Within r²SCAN+U, monoclinic CoNiCs₂O₄ (space group C2) is found to have a density of 5.13 g/cm³ and an energy above competing phases of 107 meV/atom.